amorphous SiO2 with 4.1 OH per nm², band of the N-C stretch of CH3 bonded to N (mixed with the skeletal bend at Hf bonded to three N and O; N-C stretch of CH2 bonded to C and N; the higher in wavenumber of 2 such; 2 modes per cell) at the reacting site before the step O-H* + O-Hf(NEtMe)3* → (O)2Hf(NEtMe)2* + HNEtMe (earlier: Hf(NEtMe)4 binds at O-H and loses NEtMe as HNEtMe), 1.5 nm² cell | GGA-PBEsol (remark: one small patch, and a learned potential made the glass) | mean length of the stretching bonds: 1.458 Å
otherwise H-covered Si(110), band of the Si-H stretch of SiH bonded to three Si (2 modes per cell) at the reacting site after the step Cl* + H* → HCl(g) (at two bonded surface atoms (Si-Cl and Ge-H)), 1.3 nm² cell | r2SCAN+rVV10 (remark: the product may have lower forms) | mean length of the stretching bonds: 1.496 Å | Cartesian force constant between the bond's two atoms (along the bond): 15.7 eV/Å²